Computed values

Compound	Space group	Case	Functional	Remark	Result
Ca9 O2 Sn3	P-3m1	neutral Va_Sn (site 2 of 2), supercell size: 28 atoms	PBEsol	doubtful: the moment doesn't fit the electron count, so bands are partly filled on this k-mesh	theoretical energy gap between occupied and unoccupied states 0.000 eV
ordered Sc0.625Al0.375N	R-3m	As_N (site 3 of 4), dopant: As, 3.12%	PBEsol	-	theoretical energy gap between occupied and unoccupied states 0.000 eV
C3 Si2 Ti1	Cm	neutral Va_C (site 4 of 6), supercell size: 48 atoms	LDA	-	theoretical energy gap between occupied and unoccupied states 0.066 eV
trirutile MgBi2O6	-	Zn_Bi, site fraction 1/8	vdW-DF	doubtful: the moment doesn't fit the electron count, so bands are partly filled on this k-mesh	theoretical energy gap between occupied and unoccupied states 0.000 eV
Cd4 Se1 Te6 Zn3	R3m	Sb_Te (site 3 of 6), site fraction 1/18	HSE06	-	theoretical energy gap between occupied and unoccupied states 0.000 eV
YTlSeTe	P-6m2	neutral Se vacancy, 32-atom cell	GW (G0W0@r2SCAN)	-	theoretical energy gap between occupied and unoccupied states 0.815 eV
As1 Ba2 Ge1 N1	P2_1/m	neutral Va_Ba (3-fold site), supercell size: 40 atoms	HSE06	-	theoretical energy gap between occupied and unoccupied states 0.000 eV
Ga6PAs2Sb3	Cm	neutral Sb-on-As antisite (site 2 of 2), 36-atom cell	GAM	-	theoretical energy gap between occupied and unoccupied states 0.151 eV
Bi1 Na1 O6 Sc2	R3	neutral Va_Bi, supercell size: 40 atoms	HSE06	-	theoretical energy gap between occupied and unoccupied states 1.595 eV; net magnetic moment of the simulation cell (spin only) 5 Bohr magnetons; largest on-site spin moment 0.814 Bohr magnetons
In3Ga9Al12GeAs23	Cm	-	rMS-RPBEl	-	theoretical energy gap between occupied and unoccupied states 0.000 eV
Pb3 S3 Se1 Sn1	R3m	neutral Pb_Se, supercell size: 32 atoms	mTASK	-	theoretical energy gap between occupied and unoccupied states 0.000 eV
ordered W0.25Mo0.75SSe0.5Te0.5	P3m1	neutral Se_S (site 1 of 4), supercell size: 36 atoms	vdW-DF2	-	theoretical energy gap between occupied and unoccupied states 0.000 eV
In6N5As	P3m1	-	HSE06	-	theoretical energy gap between occupied and unoccupied states 0.000 eV
CdHg2ZnS4	P3m1	Sb substituting for Cd, 1 in 4	vdW-DF3-opt2	-	theoretical energy gap between occupied and unoccupied states 0.000 eV
Na2H2Ni3P2O10	P-1	As substituting for O (site 3 of 4), 1 in 20	GAM	-	theoretical energy gap between occupied and unoccupied states 0.226 eV
As7 Ga2 In5	R3m	neutral Va_Ga (site 2 of 2), supercell size: 42 atoms	PBEsol	doubtful: it relaxed to a cell whose proportions differ from the given one's by over 8%	theoretical energy gap between occupied and unoccupied states 0.000 eV